{"formula": "gas-phase dissociation TiCpBr → TiCp + Br", "xc": "B2GP-PLYP-D3(BJ)//ωB97X-D3(BJ)", "remark": "not checked against measurements; a ground state's spin is unsure", "bond dissociation energy at 0 K [eV]": 4.90}
{"formula": "unimolecular decomposition of SiHF2Cl(g) to SiHF2(g) and Cl(g)", "xc": "r2SCAN-D4//ωB97X-D3(BJ)", "remark": "not checked against measurements", "bond dissociation energy at 0 K [eV]": 4.91}
{"formula": "unimolecular decomposition of MnS2(g) to MnS(g) and S(g)", "xc": "r2SCAN-D4//ωB97X-D3(BJ)", "remark": "not checked against measurements", "bond dissociation energy at 0 K [eV]": 3.11}
{"formula": "gas-phase dissociation In(allyl)2 → In(allyl) + allyl", "xc": "B2GP-PLYP-D3(BJ)//ωB97X-D3(BJ)", "remark": "not checked against measurements; a structure keeps a stray imaginary mode", "bond dissociation energy at 0 K [eV]": 0.27}
{"formula": "unimolecular decomposition of ScFCl2(g) to ScCl2(g) and F(g)", "xc": "B2GP-PLYP-D3(BJ)//ωB97X-D3(BJ)", "remark": "not checked against measurements", "bond dissociation energy at 0 K [eV]": 6.88}
{"formula": "the gas-phase dissociation RhO3 → RhO2 + O", "xc": "PBE0-D3(BJ)//ωB97X-D3(BJ)", "remark": "not checked against measurements; the double hybrid and the other functionals disagree", "bond dissociation energy at 0 K [eV]": 3.11}
{"formula": "gas-phase dissociation SbH2(OiPr) → SbH(OiPr) + H", "xc": "B2GP-PLYP-D3(BJ)//ωB97X-D3(BJ)", "remark": "not checked against measurements", "bond dissociation energy at 0 K [eV]": 2.62}
{"formula": "the gas-phase dissociation MoO2MeCl → MoO2Me + Cl", "xc": "r2SCAN-D4//ωB97X-D3(BJ)", "remark": "not checked against measurements", "bond dissociation energy at 0 K [eV]": 4.64}